compound	space group	case	functional	remark	result
silicon adatom on free-standing single-layer phosphorene	-	-	rev-vdW-DF2	its spin or shape changed in this method; such values missed their lab check	transition level above valence band (+1/0) -0.20 eV; transition level below conduction band (+1/0) 0.98 eV; transition level relative to the vacuum level (+1/0) -5.36 eV
amorphous In-Zn oxide (In:Zn = 1:5)	-	Zn atom (bonded to 4 O; 3.08 Å from the defect) at interstitial H (charge -1; as H on metal; nearest metals Zn at 1.7 Å, Zn at 1.7 Å, Zn at 1.9 Å, Zn at 3.1 Å and Zn at 3.2 Å)	LAK on r2SCAN geometries	such values missed their lab check; a learned potential made the glass; usually not the lowest form at this charge; the sign means little, as η is near 1	quadrupole coupling C_Q of ⁶⁷Zn 13.9 MHz
OsSi	Pm-3m, No. 221	unsupported nanowire of diameter 1.52 nm with its axis along [100], made, longitudinal transport at 300 K, one 42-atom Os21Si21 unit per period	RPBE on rescaled r2SCAN geometries	not checked against measurements	ballistic conductance 14.6 G₀; ballistic conductance per cross-sectional area 0.610 ×10¹⁵ S/m²; ratio to the bulk's ballistic conductance per area 1.34; ratio to the bulk's conductivity (at the same constant relaxation time) 0.579
aqueous-phase hydrolysis of the Si-O linkage by water in the Si(OH)2F-OSi(OH)3 cluster representing SiO2	-	model with 6 extra explicit waters, reacting associatively in pure water	LC-ωPBE-D3(BJ)/SMD//B3LYP-D4	this method missed its lab check	Gibbs energy of the reactant complex relative to the separated reactants (25 °C) -1.9 kJ/mol; Gibbs energy of the first transition state relative to the separated reactants (Si-O forms, 25 °C) 27.9 kJ/mol; Gibbs energy of the first intermediate relative to the separated reactants (adduct, 25 °C) 23.6 kJ/mol; Gibbs energy of the second intermediate relative to the separated reactants (adduct, 25 °C) 35.7 kJ/mol; Gibbs energy of the third transition state relative to the separated reactants (H transfer, 25 °C) 39.4 kJ/mol; Gibbs energy of the third intermediate relative to the separated reactants (adduct, 25 °C) 40.8 kJ/mol
wurtzite AlN	P63mc	Sb on N's site, net spin 0 μB at charge +6 and 1 μB at charge +5	r2SCAN	one charge is never the lowest (negative U); an unsure charge correction; such energies were too low in their lab check	vertical emission energy if radiative (electron capture at charge +6) 3.64 eV; vertical photoionization energy (hole release from charge +6) 1.26 eV
Si2H6 adsorbed on GaN(0001), with OH on three in four of the top Ga atoms and H2O on the rest	-	coverage 0.95 per nm², intact	RPBE-D3//r2SCAN+rVV10	not checked against measurements; the slab has an unscreened polarization field; the surface is metastable, as it has a lower form	adsorption energy (negative if bound) -0.27 eV
GaAs	-	S_As-Mg_Ga associate, minimum-energy configuration at every charge state	DD-r2SCAN	-	lowest principal value of the elastic dipole (positive if it expands the crystal) (charge 0) 1.0 eV; middle principal value of the elastic dipole (positive if it expands the crystal) (charge 0) 1.3 eV; highest principal value of the elastic dipole (positive if it expands the crystal) (charge 0) 1.3 eV
diamond-cubic Ge	Fd-3m	Bi on Ge's site next to N on Ge's site, in its lowest form at each charge	r2SCAN	-	lowest principal value of the elastic dipole (positive if it expands the crystal) (charge 0) -9.0 eV; middle principal value of the elastic dipole (positive if it expands the crystal) (charge 0) -9.0 eV; highest principal value of the elastic dipole (positive if it expands the crystal) (charge 0) 8.7 eV
monoclinic ZrO2	P21/c	Cl on O's site, on the O site with 3 Zr neighbours at a mean 2.09 Å, net spin 0 μB at charge +1 and 1 μB at charge 0	HSE06	the host also self-traps holes; such energies were too low in their lab check	vertical emission energy if radiative (hole capture at charge 0) 4.01 eV
complex of one oxygen vacancy and 2 hydrogen atoms near the interface of Al2O3 on GaN(0001)	-	amorphous Al2O3 on GaN(0001) (Ga face), interface no. 1, 1.1 Å from the interface into the Al2O3	HSE06	one site in one model	net spin moment (charge state +2) 0.00 μB
a free-standing (-111) film of 6 cation layers cut from monoclinic (P21/c) ZrO2	-	bare, doped with 2 La for Zr and 1 O vacancy per 44 Å² cell, dopants in the middle layers	r2SCAN+rVV10	not checked against measurements	mean change on doping in the bond vectors of cation layer 1 (counted from the surface, mean of both faces) 0.09 Å; mean change on doping in the bond vectors of cation layer 2 (counted from the surface, mean of both faces) 0.12 Å; mean change on doping in the bond vectors of cation layer 3 (counted from the surface, mean of both faces) 0.44 Å
F-covered monoclinic ZrO2(-111), 18.0 F atoms/nm²	-	reaction Zr* + F* + C2H6(g) → Zr(C2H5)* + HF(g) at a top Zr atom (originally bonded to 6 F; already out on the surface, 6.4 Å from its lattice site), surface: rebuilt, cell area: 1.33 nm²	RPBE//r2SCAN+rVV10	not checked against measurements; includes a rearrangement of the surface; the surface has many rebuilt forms, and lower ones may exist; the surface is metastable, as it has a lower form	reaction energy of the ligand's uptake 4.47 eV